1. α-Al2O3 (R-3c), Hf dopant on an Al site adjacent to a Hf dopant on an Al site, most favourable atomic arrangement for each defect charge: DD-r2SCAN (remark: not checked against measurements) relaxation volume (charge -1, Fermi level at the valence band top) 25.4 Å³, relaxation volume (charge -1, Fermi level at the conduction band bottom) 17.3 Å³
2. monoclinic HfO2, Nb dopant on a Hf site adjacent to a Ca dopant on a Hf site, most favourable atomic arrangement for each defect charge: r2SCAN (remark: not checked against measurements) relaxation volume (charge -2, Fermi level at the valence band top) 8.0 Å³, relaxation volume (charge -2, Fermi level at the conduction band bottom) 6.3 Å³
3. rutile SnO2 (P42/mnm), Ru interstitial, minimum-energy geometry along the jump path: PBEsol (remark: a rival form or path lies close; not checked against measurements) relaxation volume (charge +2, Fermi level at the valence band top) 12.2 Å³, relaxation volume (charge +2, Fermi level at the conduction band bottom) 29.4 Å³
4. zinc blende CdTe (F-43m), Sn dopant on a Cd site, most favourable atomic arrangement for each defect charge: HSE06 (remark: not checked against measurements) relaxation volume (charge +1, Fermi level at the valence band top) 16.6 Å³, relaxation volume (charge +1, Fermi level at the conduction band bottom) 30.4 Å³, slope of the formation energy with tensile biaxial strain in the (001) plane (charge +1, Fermi level at the valence band top) -29 meV/%, slope of the formation energy with tensile strain under uniaxial stress along [110] (charge +1, Fermi level at the valence band top) -14 meV/%
5. 4H-SiC (P63mc), Si-on-C antisite defect adjacent to a B dopant on a C site, most favourable atomic arrangement for each defect charge: HSE06 (remark: not checked against measurements) relaxation volume (charge +1, Fermi level at the valence band top) 16.8 Å³, relaxation volume (charge +1, Fermi level at the conduction band bottom) 17.2 Å³, slope of the formation energy with tensile biaxial strain in the (001) plane (charge +1, Fermi level at the valence band top) -333 meV/%, slope of the formation energy with tensile strain under uniaxial stress along [100] (charge +1, Fermi level at the valence band top, minimum over orientations) -237 meV/%, slope of the formation energy with tensile strain under uniaxial stress along [100] (charge +1, Fermi level at the valence band top, maximum over orientations) 72 meV/%
6. Ni2Si (Pnma), helium trapped by the nickel vacancy, lowest-energy Ni site, He coordinated by 5 Si and 8 Ni: r2SCAN (remark: rough, from a coarse k-mesh) relaxation volume 1.2 Å³
7. cubic Sc2O3 (Ia-3), Sc vacancy adjacent to an Al dopant on a Sc site, most favourable atomic arrangement for each defect charge: DD-r2SCAN (remark: not checked against measurements) relaxation volume (charge 0) -4.9 Å³
8. wurtzite BeO (P63mc), Mo interstitial, minimum-energy geometry along the jump path: PBEsol (remark: not checked against measurements) relaxation volume (charge +2, Fermi level at the valence band top) 23.5 Å³, relaxation volume (charge +2, Fermi level at the conduction band bottom) 38.9 Å³
9. alpha-quartz SiO2 (P3221), Al on Si's site next to F on O's site, in its lowest form at each charge: r2SCAN (remark: the pair may not be bound; not checked against measurements) relaxation volume (charge -2, Fermi level at the valence band top) 10.4 Å³, relaxation volume (charge -2, Fermi level at the conduction band bottom) -19.5 Å³, slope of the formation energy with tensile biaxial strain in the (001) plane (charge -2, Fermi level at the valence band top) -52 meV/%, slope of the formation energy with tensile strain under uniaxial stress along [100] (charge -2, Fermi level at the valence band top, minimum over orientations) -46 meV/%, slope of the formation energy with tensile strain under uniaxial stress along [100] (charge -2, Fermi level at the valence band top, maximum over orientations) -1 meV/%
10. zinc blende ZnSe (F-43m), Se vacancy adjacent to a Se vacancy, most favourable atomic arrangement for each defect charge: HSE06 (remark: energies and stresses disagree on it; not checked against measurements) relaxation volume (charge 0) -19.6 Å³
11. Nb (Im-3m), B–vacancy complex, B adjacent to 11 Nb: r2SCAN (remark: rough, from a coarse k-mesh) relaxation volume -10.5 Å³
12. zinc blende GaSb, Sb vacancy adjacent to a Ga vacancy, most favourable atomic arrangement for each defect charge: DD-r2SCAN (remark: not checked against measurements) relaxation volume (charge -2, Fermi level at the valence band top) -35.6 Å³, relaxation volume (charge -2, Fermi level at the conduction band bottom) -82.1 Å³, slope of the formation energy with tensile biaxial strain in the (001) plane (charge -2, Fermi level at the valence band top, minimum over orientations) 105 meV/%, slope of the formation energy with tensile biaxial strain in the (001) plane (charge -2, Fermi level at the valence band top, maximum over orientations) 212 meV/%, slope of the formation energy with tensile strain under uniaxial stress along [110] (charge -2, Fermi level at the valence band top, minimum over orientations) 44 meV/%, slope of the formation energy with tensile strain under uniaxial stress along [110] (charge -2, Fermi level at the valence band top, maximum over orientations) 158 meV/%
13. wurtzite AlN (P63mc), N vacancy adjacent to a Sc dopant on an Al site, most favourable atomic arrangement for each defect charge: r2SCAN (remark: not checked against measurements) relaxation volume (charge -1, Fermi level at the valence band top) 6.0 Å³, relaxation volume (charge -1, Fermi level at the conduction band bottom) -0.8 Å³, slope of the formation energy with tensile biaxial strain in the (001) plane (charge -1, Fermi level at the valence band top) -237 meV/%, slope of the formation energy with tensile strain under uniaxial stress along [100] (charge -1, Fermi level at the valence band top, minimum over orientations) -113 meV/%, slope of the formation energy with tensile strain under uniaxial stress along [100] (charge -1, Fermi level at the valence band top, maximum over orientations) -70 meV/%
14. AuAl2 (Fm-3m), interstitial S, most stable site, S takes a site of Au and pushes that atom out, S next to 4 Al, host Au displaced off the lattice sites: r2SCAN (remark: rough, from a coarse k-mesh) relaxation volume 16.9 Å³
15. OsAl (Pm-3m), phosphorus trapped by the aluminum vacancy, phosphorus with 8 Os and 6 Al in its coordination shell: r2SCAN (remark: rough, from a coarse k-mesh) relaxation volume -2.9 Å³
16. ZrSiO4 (I41/amd), La on Zr's site next to P on Si's site, in its lowest form at each charge: HSE06 (remark: not checked against measurements) relaxation volume (charge -2, Fermi level at the valence band top) 23.1 Å³, relaxation volume (charge -2, Fermi level at the conduction band bottom) 14.3 Å³, slope of the formation energy with tensile biaxial strain in the (001) plane (charge -2, Fermi level at the valence band top) -339 meV/%, slope of the formation energy with tensile strain under uniaxial stress along [100] (charge -2, Fermi level at the valence band top, minimum over orientations) -163 meV/%, slope of the formation energy with tensile strain under uniaxial stress along [100] (charge -2, Fermi level at the valence band top, maximum over orientations) -161 meV/%
17. hexagonal GaN, Mg dopant on a Ga site adjacent to a B dopant on a Ga site, most favourable atomic arrangement for each defect charge: DD-r2SCAN (remark: not checked against measurements) relaxation volume (charge 0) -3.4 Å³, slope of the formation energy with tensile biaxial strain in the (001) plane (charge 0) -2 meV/%, slope of the formation energy with tensile strain under uniaxial stress along [100] (charge 0, minimum over orientations) -26 meV/%, slope of the formation energy with tensile strain under uniaxial stress along [100] (charge 0, maximum over orientations) 38 meV/%
18. zircon-type HfSiO4, P dopant on a Si site adjacent to an Al dopant on a Si site, most favourable atomic arrangement for each defect charge: HSEsol (remark: not checked against measurements) relaxation volume (charge +1, Fermi level at the valence band top) 3.2 Å³, relaxation volume (charge +1, Fermi level at the conduction band bottom) 6.8 Å³
19. baddeleyite (ZrO2), Ti dopant on a Zr site adjacent to a Mg dopant on a Zr site, most favourable atomic arrangement for each defect charge: HSE06 (remark: the pair may not be bound; not checked against measurements) relaxation volume (charge -3, Fermi level at the valence band top) -1.0 Å³, relaxation volume (charge -3, Fermi level at the conduction band bottom) 0.7 Å³
20. CoSi (P213), phosphorus trapped by the silicon vacancy, phosphorus with 7 Co and 6 Si in its coordination shell: r2SCAN (remark: rough, from a coarse k-mesh) relaxation volume -0.6 Å³
21. beta-Si3N4, Fe dopant on a Si site, most favourable atomic arrangement for each defect charge: DD-r2SCAN (remark: not checked against measurements) relaxation volume (charge -2, Fermi level at the valence band top) 10.6 Å³, relaxation volume (charge -2, Fermi level at the conduction band bottom) 6.1 Å³
22. diamond cubic Si (Fd-3m), Ga substitutional adjacent to an Au substitutional, most favourable atomic arrangement for each defect charge: HSE06 relaxation volume (charge +1, Fermi level at the valence band top) 7.1 Å³, relaxation volume (charge +1, Fermi level at the conduction band bottom) 4.3 Å³, slope of the formation energy with tensile biaxial strain in the (001) plane (charge +1, Fermi level at the valence band top, minimum over orientations) -74 meV/%, slope of the formation energy with tensile biaxial strain in the (001) plane (charge +1, Fermi level at the valence band top, maximum over orientations) -17 meV/%, slope of the formation energy with tensile strain under uniaxial stress along [110] (charge +1, Fermi level at the valence band top, minimum over orientations) -70 meV/%, slope of the formation energy with tensile strain under uniaxial stress along [110] (charge +1, Fermi level at the valence band top, maximum over orientations) 5 meV/%
23. cubic Y2O3 (Ia-3), Ca on Y's site next to N on O's site, in its lowest form at each charge: HSE06 (remark: not checked against measurements) relaxation volume (charge +1, Fermi level at the valence band top) 4.5 Å³, relaxation volume (charge +1, Fermi level at the conduction band bottom) 9.1 Å³
24. monoclinic Ga2O3, Mg dopant on a Ga site adjacent to a Ca dopant on a Ga site, most favourable atomic arrangement for each defect charge: DD-r2SCAN (remark: not checked against measurements) relaxation volume (charge 0) 16.0 Å³, slope of the formation energy with tensile biaxial strain in the (001) plane (charge 0) -428 meV/%, slope of the formation energy with tensile strain under uniaxial stress along [100] (charge 0) -152 meV/%